At the r²SCAN+rVV10 level, AcBa2Br2LaO4 in No. 38 shows a ΔH_f of -3.3 eV atom⁻¹.
At the HSE06 level, As2CaCu2Sr in No. 164 (uniaxially strained by -1.5% along [0001]) shows a computed band-gap energy of 0.6 eV.
At the SCAN level, Ni2SnZr in No. 194 shows a DOS near E_F (about ±0.2 eV) of 0.642 states/eV per atom.
At the PBEsol level, Fe5Sc4Zr in No. 123 shows a DOS near E_F (about ±0.2 eV) of 1.270 states/eV per atom, a spin polarization ratio near the Fermi energy of -58.32 % and a largest single-site spin moment (m_max) of 1.016 μ_B.
According to PBEsol, LiVIrAl in F-43m (remark: without LO-TO splitting) has a highest phonon wavenumber at q = 0 (without LO–TO splitting) of 481 cm⁻¹.
According to HSE06, BaIrPdSi2 in No. 119 has a DOS near E_F (about ±0.2 eV) of 0.405 states/eV per atom.
According to r²SCAN50, Cl4MoOTl in No. 5 has a largest single-site spin moment (m_max) of 0.942 μ_B.
At the rMS-RPBEl level, Sc4S3 in Cmmm (remark: doubtful: it includes the strain energy of another functional's geometry) shows a ΔH_f of -1.6 eV atom⁻¹.
At the EAM (force field) level, Fe2Pd5 in No. 15 (uniaxially strained by -0.8% along [010]) shows a strain-induced change in total energy of 0.442 meV atom⁻¹ and a tension-positive uniaxial stress of -1.284 GPa.
At the HSE06+D3(BJ) level, C5H10CdN4O4S2 in No. 19 (external pressure of 2 GPa) (remark: doubtful) shows a hole conductivity effective mass (directional harmonic mean) of 5.744 mₑ.
According to r2SCAN, Cr3Ta2 in No. 139 has a V/N of 14 Å³ per atom.
At the MACE-MPA-0 (machine-learned potential) level, ZrPt2Si3 in I4/mmm shows a V/N of 17 Å³ per atom.
According to HLE17, C2GaInO2Y2 in No. 156 has a conduction-band effective mass of 0.75 mₑ.
According to optB88-vdW, TaS2 (tantalum disulfide) in No. 42 (Fmm2 symmetry before geometry optimization) has a ΔH_f of -1.3 eV atom⁻¹. As measured, TaS2 (phase not stated) has a formation enthalpy of -354 kJ/mol (298.15 K).
At the DSH level, C6H3Cl3 in No. 15 shows a computed band-gap energy of 6.7 eV.
At the DD-RSH-CAM level, C18H4Cl4As4S4 in No. 2 (remark: doubtful: the cells may differ in a second way, such as a distortion that only some of them made, so their differences needn't come from the stated change) shows a computed band-gap energy of 2.4 eV.